Simulation summary

MgW4Pt5 in P4/m was studied in DFT-PBE, where its total magnetic moment per atom equals 0.00 μB per atom.
Within r²SCAN+U, Ni7O8 in P-1 is found to have a total magnetic moment per atom of 0.00 μB per atom.
CoNiBe4 in P4/mmm was studied in DFT-r2SCAN (remark: the magnetic order is undecided), where its total magnetic moment per atom equals 0.03 μB per atom.
CaBe2P2 in P-3m1 was studied in DFT-HSE06, where its total magnetic moment per atom equals 0.00 μB per atom.
TiSnO3 in R3m was studied in r²SCAN+rVV10, where its total magnetic moment per atom equals 0.00 μB per atom.
Within DFT-r2SCAN, Mg3(O2)4 in R-3m (remark: the magnetic order is undecided) is found to have a total magnetic moment per atom of 0.00 μB per atom.
Within r²SCAN+rVV10, RbLu2ScO5 in P-6m2 is found to have a total magnetic moment per atom of 0.00 μB per atom.
Within DFT-r2SCAN, BeH(NH2) in I2_12_12_1 is found to have a total magnetic moment per atom of 0.00 μB per atom.